First-principles data

[HSE06 hybrid DFT] orthorhombic MnS₃Zn₂ in Imm2, orthorhombic: calculated bandgap energy = 3.43 eV
[HSE06 hybrid DFT] orthorhombic AsCdHgI in Pna2₁, orthorhombic: calculated bandgap energy = 2.32 eV